Compound & Space group & System & Functional & Remark & Defect formation enthalpy ΔH_f [eV] \\
\hline
WMoGe2Si2 & P4mm & neutral vacant molybdenum site, relative to the pure elements, supercell of 24 atoms & LAK & doubtful: it includes the strain energy of another functional's geometry & 3.57 \\
Zn5S3Se2 & Cm & neutral vacant zinc site (site 5 of 5), relative to the pure elements, supercell of 30 atoms & DFT (PBE) & - & 3.85 \\
Cd7S5Se2 & R3m & neutral cadmium self-interstitial, relative to the pure elements, supercell of 42 atoms & PET-OMat-S (machine-learned potential) & - & 2.04 \\
Mg6GaSb & Pmm2 & neutral Mg-on-Sb antisite, 32-atom cell, from the pure elements & DFT (PBEsol) & doubtful & 0.58 \\
TlI & I4/mmm & neutral thallium self-interstitial, +1% biaxial (001) strain, 32-atom supercell, I-rich conditions & DFT-LDA & doubtful & 2.52 \\
WMoAl10 & P312 & neutral W-on-Al antisite (site 5 of 5), 36-atom cell, from the pure elements & vdW-DF-cx & doubtful: it includes the strain energy of another functional's geometry & 1.31 \\
HfZrGe2O8 & I-4 & neutral O vacancy (site 1 of 2), 24-atom cell, from the pure elements & SevenNet-0+D3(BJ) (machine-learned potential) & - & 4.22 \\
Zr3NbC4 & R-3m & neutral zirconium on the niobium site, relative to the pure elements, supercell of 32 atoms & DFT (PBEsol) & doubtful: it includes the strain energy of another functional's geometry & -0.74 \\
GaP & R-3m & neutral phosphorus on the gallium site, Ga-rich limit, 28-atom supercell & DFT (PBE) & - & 2.73 \\
TiSb2 & I4/mcm & neutral Ti interstitial, 24-atom cell, Ti-rich & SevenNet-0 (machine-learned potential) & - & 1.32 \\
Ir4In5Ga3 & P-43m & neutral hydrogen interstitial defect, relative to the pure elements, supercell of 48 atoms & DFT (PBEsol) & - & 0.12 \\
ZrTiN2 & P4/mmm & neutral vacant zirconium site, relative to the pure elements, supercell of 32 atoms & DFT (PBEsol) & - & 4.16 \\